Task: estimate the DD-PBE0 on HSE06 geometries result for the Au-Ge pair (Au_Si–Ge_Si) in silicon-I (charge +1, spin 1, about Cs symmetry, nucleus: Si with 4 Si at 2.35 to 2.36 Å, 5.87 Å from the atom with the most spin) (remark: the ground state is unsure; the isotropic part lacks core polarization).
Answer: A_iso(²⁹Si) -6.47 MHz and axial component b of the ²⁹Si hyperfine tensor (A∥ = a + 2b) -1.88 MHz

Q: What does r²SCAN on HSE06 geometries give for Se on N's site in beta-Si3N4 [P63/m] (charge -2, spin 1/2, on the N site with 3 Si at a mean 1.74 Å, about C1 symmetry, nucleus: Si with 3 N at 1.78 to 1.85 Å and 1 Si at 2.45 Å, 3.03 Å from the atom with the most spin) (remark: this charge is never the stable one; the isotropic part lacks core polarization)?
A: The A_iso(²⁹Si) is 15.2 MHz and the axial component b of the ²⁹Si hyperfine tensor (A∥ = a + 2b) is -10.1 MHz.

Task: estimate the r²SCAN on HSE06 geometries result for vanadium (V, which isn't a vacancy) on Si's site next to interstitial H in 4H-SiC [P63mc] (4H polytype, charge 0, spin 1, on the quasi-cubic site of Si, about Cs symmetry, nucleus: Si with 4 C at 1.84 to 1.90 Å, 3.15 Å from the atom with the most spin, mean of 2 alike) (remark: the isotropic part lacks core polarization).
Answer: A_iso(²⁹Si) -8.38 MHz and axial component b of the ²⁹Si hyperfine tensor (A∥ = a + 2b) -0.57 MHz